Simulation summary

[ωB97M-V//ωB97X-D3(BJ)] the gas-phase dissociation AsO2F⁺ → AsOF + O⁺ (remark: not checked against measurements): dissociation energy at 0 K = 4.03 eV
[ωB97M-V//ωB97X-D3(BJ)] the gas-phase dissociation TiCl4(OH2)⁺ → TiCl4⁺ + H2O (remark: not checked against measurements): dissociation energy at 0 K = 1.58 eV
[ωB97M-V//ωB97X-D3(BJ)] gas-phase reaction SnF₂(OH)₂⁻ → SnF₂(OH)⁻ + OH (remark: not checked against measurements): dissociation energy at 0 K = 1.66 eV
[ωB97M-V//ωB97X-D3(BJ)] NH₂⁻ + HfF₂ fragmentation channel of gas-phase HfF₂(NH₂)⁻ (remark: not checked against measurements; the spin-orbit correction may lower a closed shell slightly too much): dissociation energy at 0 K = 4.44 eV